Computed values

LaGa₄ in I4/mmm, no. 139 | MACE-MPA-0 (machine-learned potential) | lowest optical-branch frequency at the BZ center (negative for an imaginary mode): 26.89 1/cm